Simulation summary

N substituting for O near the a-Al₂O₃/a-InGaZnO₄ interface, 2.5 angstroms inside the InGaZnO₄ (amorphous) from interface 1
functional: TASK
remark: one site in one model; a metastable level in HSE06; the glass itself may hold the carrier; the same calculation in HSE06 missed its lab check
thermodynamic charge-state transition energy (0/-1) measured from the valence band top of amorphous InGaZnO₄: 0.55 eV

Cu substituting for Ga near the a-SiO₂/a-InGaZnO₄ interface, 2.8 angstroms inside the InGaZnO₄ (amorphous) from interface 1
functional: HSE06
remark: one site in one model; a metastable level; the glass itself may hold the carrier; includes a wider rearrangement of the stack
thermodynamic charge-state transition energy (0/-1) measured from the valence band top of amorphous InGaZnO₄: 0.89 eV